According to PBEsol, La3Sb2Se3 (P4/nmm) has a volumetric mass density of 6.83 g/cm^3, an E_compound − E_competing phases of 6 meV per atom and a DOS at the Fermi level of 0.25 per eV per atom.

At the revTPSS level, Cl5Cu2Ru (Cm) shows a ΔEf of -0.37 eV/atom.

At the r2SCAN+U level, KMn6O18Sr5 (P63/mcm) shows a volume of 11.8 Å³ per atom.

According to r²SCAN, BiCa2O6Sc (P21/c) has a volumetric mass density of 5.56 g/cm^3, an E_compound − E_competing phases of -25 meV per atom and an E_coh of 5.44 eV/atom.

At the r2SCAN+rVV10 level, BaLaPdPt (Pmmn) shows a volume of 27.3 Å³ per atom.

According to r²SCAN, the F2Mg3N2Nd6O2Se6(1-22) surface (P-1) has an adsorption energy of intact H2 (r²SCAN) of -0.15 eV.

At the r²SCAN level, BNTi2 (P-3m1) (remark: the magnetic order is undecided) shows a net spin moment of 0.07 μ_B/atom.

According to LDA, the Al2GeTi(001) surface (I-4m2) has a surface energy per unit area of 1.64 J m-2.

According to HSE06 with spin-orbit coupling where it matters, averaged at 300 K, over all directions, Sr3BiN (Pm-3m) has an average hole effective mass (HSE06) of 0.18 mₑ.

At the HSE06 level, CuAlTeS (Pmc21) shows a theoretical band gap of 1.10 eV.

According to r²SCAN, GeSi7Ti8 (Pm) has a mean energy for a set of vacant lattice sites of 2.08 eV.

At the r2SCAN+rVV10 level, La3Pd3Bi4 (I-43d) shows a volumetric mass density of 9.94 g/cm^3, an E_compound − E_competing phases of 16 meV per atom, an E_coh of 4.59 eV/atom and a DOS at the Fermi level of 0.70 per eV per atom.

At the r²SCAN level, the Ir3RhSi2(210) surface (P-4m2) shows a surface energy per unit area of 2.28 J m-2.

At the r²SCAN level, Ga7Li2Nb3O2 (P2/c) (spin-unpolarized) shows a ΔEf of -0.80 eV/atom.

At the r2SCAN+rVV10 level, LiNaNb2Te4 (P-3m1) shows a volume of 23.9 Å³ per atom.

According to r²SCAN, AlB2-type B2Y has an ω_log (r2SCAN) of 39.2 meV, an intrinsic London penetration depth calculated with r²SCAN of 45 nm, a ξ_clean (r²SCAN) of 739 nm, a spread of SC gap Δ(k) over the FS, r2SCAN of 76 % and a r2SCAN-calculated λ × mean-squared phonon energy of 1009 meV².

According to HSE06, Be4Si4SbAs7 (P1) has a ΔEf of -0.23 eV/atom.

At the r²SCAN level, the CrGe3Mo4(110) surface (I4/mcm) shows a surface energy per unit area of 1.77 J m-2.

According to r²SCAN, the Nb38O40Ta(11-1) surface (P1) has a surface energy per unit area of 1.95 J m-2.

At the r²SCAN level, Fe2IrOs (Fm-3m) shows a net spin moment of 0.00 μ_B/atom.

According to r²SCAN, Hf3KN4 (R3m) has a volumetric mass density of 9.71 g/cm^3, an E_compound − E_competing phases of 112 meV per atom, an E_coh of 6.46 eV/atom and a DOS at the Fermi level of 0.15 per eV per atom.

According to r²SCAN, AlCu17P9 (I-4m2) has a shear modulus of 49 GPa and an elastic modulus (E) of 130 GPa.

At the r²SCAN level, Co16Fe7LiPSn7 (R3m) shows a volumetric mass density of 8.85 g/cm^3, an E_compound − E_competing phases of 115 meV per atom, an E_coh of 4.30 eV/atom and a DOS at the Fermi level of 0.16 per eV per atom.

At the r²SCAN level, Ir3Se6Te2 (R-3) shows a volume of 21.6 Å³ per atom.